DFT results

crystal & symmetry & system & functional & remark & result \\
\hline
Mg$_2$SeTe & R$\bar{3}$m, #166 & - & PBEsol+D3(BJ)+SOC & doubtful: it includes the strain energy of another functional's geometry & E$_f$ -1.02 eV/atom \\
211 MAX phase V$_2$AlC & - & +4.5% uniaxial strain along [1-100] & PBEsol+DMFT & - & maximum dynamically screened moment of a d shell in the paramagnetic state 0.151 μB; largest instantaneous d-shell moment m$_{inst}$ 1.798 μB; quasiparticle mass renormalization 1.223 \\
Sn$_2$Si$_3$ & Cm, #8 & - & PET-OMat-S (machine-learned potential) & without LO-TO splitting & ω$_{max}$(Γ) 457 1/cm \\
B11 TiAg & P4/nmm & +0.8% uniaxial strain along [110] & GGA-PBEsol & - & density of electronic states g(E) within roughly 0.2 eV on either side of the Fermi level 0.449 states/eV per atom; average Fermi velocity 3.969 10⁵ m/s; ΔE vs. the undeformed cell 0.261 meV atom⁻¹; longitudinal stress in uniaxial tension (+) or compression (−) 0.626 GPa \\
CdSb2 & I4122 & -1.5% biaxial strain in the (110) plane & GGA-PBEsol & - & V/N 30.0 Å^3/atom \\
CsRbS & P6$_3$/mmc, #194 & - & PET-OMAD-S (machine-learned potential) & - & V/N 33.7 Å^3/atom \\
Cs2Na2SeIBr & I4mm & - & r²SCAN & without LO-TO splitting & ω$_{max}$(Γ) 277 1/cm \\
Y2InBiO7 & Ama2 & - & r²SCAN & - & average distance d$_{avg}$ from In to the 7 nearest atoms 2.289 Å \\